First-principles data

AsTe in Fm-3m, +0.5% [001] uniaxial strain by DFT (r2SCAN) => calculated electronic band gap 0.00 eV
CdZrN2 (cadmium zirconium nitride) in I41/amd by DD-RSH-CAM => calculated electronic band gap 1.40 eV
W2Fe6SiGe3 in I4mm, +2.4% biaxial strain in the (001) plane, other dimensions held by MVS => calculated electronic band gap 0.00 eV
Ga2Si2O7 in C2/m, using the In2Si2O7 cell parameters by hybrid DFT (HSE06) => calculated electronic band gap 3.86 eV
BaInSiF in P4/nmm by DFT (LDA) => calculated electronic band gap 0.00 eV
ordered Hg0.25Zn0.75S in Amm2, Imm2-ordered by hybrid DFT (HSE06) => calculated electronic band gap 2.15 eV
Pb2ZrSnO6 in P4/mmm by DD-r²SCANH => calculated electronic band gap 3.93 eV
Ca4TeSF4 in Cmmm, +2.4% [010] uniaxial strain by B3PW91 => calculated electronic band gap 3.66 eV
Rb3SbO4 in Imm2 by SCAN0 => calculated electronic band gap 5.00 eV
Ba2Mg6PbSi2 (barium magnesium lead silicide) in Cm, using the Ba2Mg6Si2Ge cell parameters by BLYP => calculated electronic band gap 0.00 eV
MgIrSn2 intermetallic in Cmcm by revTPSS => calculated electronic band gap 0.00 eV
Ag2GaBSe4 in I-4 by hybrid DFT (HSE06) => calculated electronic band gap 1.95 eV
Cs2SeS2 in Cmc21, -1% uniaxial strain along [001] by DFT (LDA) => calculated electronic band gap 1.06 eV
Ti3VO8 (titanium vanadium oxide) in Immm by DFT-PBEsol => calculated electronic band gap 0.00 eV
dicobalt nitride in Pbcn by HSEsol => calculated electronic band gap 0.00 eV
mercury(II) cyanamide in P21/c, at a pressure of 8 GPa by r²SCAN+rVV10 => calculated electronic band gap 1.92 eV